Calculated properties

Al2NP (space group Cm), Si substituting for P, under -2.25% of biaxial strain in the (10-10) plane (on the ordered crystal's own axes), 25% Si; r²SCAN; calculated electronic gap between occupied and empty levels 0.000 eV
ilmenite-type ZnSnO3; AM05; E_f -1.48 eV/atom
MgZn4SeTe4 (space group #44); GGA-PBE; harmonic mean of the directional hole effective masses 0.231 m_e; GH 19.88 GPa; modulus of elasticity (Hill average) 51.70 GPa
InGa3Se3S (space group #156), neutral vacant selenium site (site 1 of 3), pure-element reservoirs, 32-atom supercell; SevenNet-0+D3(BJ) (machine-learned potential); defect formation enthalpy ΔHf 2.38 eV
ScCuS2 (space group #156), neutral vacant scandium site, pure-element reservoirs, 36-atom supercell; GGA-PBE; defect formation enthalpy ΔHf 6.09 eV
cubic CdS (space group #216), (110) surface plane, film thickness 18.8 Å; DFT-LDA (remark: doubtful: it includes the strain energy of another functional's geometry); surface formation energy 0.51 J/m^2
CoAuSi2 (space group #31); GGA-PBE; V/N 14.3 Å³ per atom
BiSbTe3 (space group #11), nanosheet, number of layers: 1; PBE+D3(BJ); mean nearest-neighbour distance 3.025 angstrom; vertical distance between the top and bottom atoms 7.507 angstrom; lattice constant a 4.290 angstrom; lattice parameter b 7.449 angstrom